NiNa4O4 in C2/m, monoclinic / HSE06 / magnetic moment 0.22 μB per atom
MoV2S2Se4 in P3m1, trigonal / HSEsol / magnetic moment 0.22 μB per atom
Ru3Ge in Fm-3m, cubic / LDA+SOC / magnetic moment 0.22 μB per atom
ludlockite Fe4PbAs10O22, under biaxial strain of -0.5% in the (001) plane / r2SCAN+rVV10 (remark: not the ground state) / magnetic moment 0.54 μB per atom
CoCrF6 in R-3, rhombohedral / r2SCAN+rVV10 / magnetic moment 0.12 μB per atom
AlCu4Co2 in C2/m, monoclinic, under biaxial strain of -1% in the (001) plane / GAM / magnetic moment 0.40 μB per atom
CrLi2Cl4 in C2/m, monoclinic / OFR2 / magnetic moment 0.00 μB per atom
Ti2Si2O7 in C2/m, monoclinic, under uniaxial strain of +1.5% in the [010] direction / vdW-DF / magnetic moment 0.18 μB per atom
VS3 in P-1, triclinic, +4.5% [100]/[010] shear strain / r2SCAN+D3(BJ) / magnetic moment 0.00 μB per atom
KVHFCl2 in Pmmm / PBEsol / magnetic moment 0.33 μB per atom
ZnCuNi2 in Fm-3m, cubic, keeping the Ni2CuSn lattice / r2SCAN / magnetic moment 0.00 μB per atom
C26H12Br4FeO2S12 in C2/c, +2% biaxial strain in the (001) plane / rVV10 / magnetic moment 0.09 μB per atom
Ni7Co2Mn3 in Pmmm, orthorhombic, under uniaxial strain of -2.25% in the [100] direction / PBEsol / magnetic moment 1.12 μB per atom
C14H8Fe2N6O4S4 in P-1, at 8 GPa / DD-RSH-CAM / magnetic moment 0.05 μB per atom
Mn3Sn in Fm-3m / OFR2 (remark: not the ground state) / magnetic moment 1.77 μB per atom
FeBr3 in R-3 / LDA (remark: not the ground state; doubtful: the smearing may have much effect on the result) / magnetic moment 1.16 μB per atom